First-principles data

According to rVV10, Fe4W in I4/mmm, tetragonal (remark: doubtful: it includes the strain energy of another functional's geometry) has a formation energy per atom of 0.04 eV/atom.

According to GAM, CuCdLa2 in P4/mmm, tetragonal has a formation energy per atom of -0.15 eV/atom.

At the GGA-PBEsol level, B19 IrW in Pmma, orthorhombic shows a formation energy per atom of -0.31 eV/atom.

At the GGA-PBEsol level, ZnLaPN in R3m, rhombohedral shows a formation energy per atom of -0.71 eV/atom.